Simulation summary

Within ωB97X-V, the gas-phase reaction Ru(C2H5)Cp(CO)2 + SiH(OSiH3)3 → RuH(C2H5)(CO)2 + Si(OSiH3)3(cyclo[CHCHCHCHCH]) (second reactant: a molecular model of a hydride; surface modeled: silica) is found to have a Ru-H distance (new bond in the first product) of 1.54 Å, a Ru-H Mayer bond order (new bond in the first product) of 0.92 and a Hirshfeld charge on the Ru in the first product of 0.28 e.